Computed values

orthorhombic SrAg4Ge2 [Cmmm, #65]; PET-OMat-S (machine-learned potential); average volume per atom: 21.0 Å3/atom
cubic LaYCu2 [Fm-3m, #225], Au replacing Cu (Au_Cu), 1 in 16; r2SCAN meta-GGA; DOS within ~0.4 eV of E_F: 0.754 states/eV per atom